DFT results

- tetragonal vanadium nickel arsenide VNi5As (P4/mmm): SevenNet-0 (machine-learned potential) (remark: without LO-TO splitting) highest zone-center phonon 277 cm⁻¹
- monoclinic nickel zinc silicide Ni2ZnSi2 (C2/m): HSE06 (remark: without LO-TO splitting) highest zone-center phonon 397 cm⁻¹
- orthorhombic lithium palladium selenide Li2PdSe2 (Cmc21): PBEsol (remark: without LO-TO splitting) highest zone-center phonon 316 cm⁻¹
- ScBiTe (P4/nmm): LDA (remark: without LO-TO splitting) highest zone-center phonon 212 cm⁻¹
- hexagonal uranium iron boride UFe3B2 (P6/mmm), +1.5% (0001) biaxial strain: r2SCAN (remark: without LO-TO splitting) highest zone-center phonon 676 cm⁻¹
- Sc2ZrCo3 (P4/mmm): PBEsol (remark: without LO-TO splitting) highest zone-center phonon 298 cm⁻¹
- Nb5CN4 (R-3m): PET-OMat-S (machine-learned potential) (remark: without LO-TO splitting) highest zone-center phonon 652 cm⁻¹
- trigonal strontium hafnium manganese oxide Sr3HfMn2O9 (P-3m1): SevenNet-l3i5 (machine-learned potential) (remark: without LO-TO splitting) highest zone-center phonon 786 cm⁻¹